Q: What does MACE-MPA-0 (machine-learned potential) give for Al5 Fe1 in Pmma?
A: The B_0 is 87 GPa.

Task: estimate the MACE-MPA-0 (machine-learned potential) result for CoPt3CuNi3 in C2.
Answer: B_0 209 GPa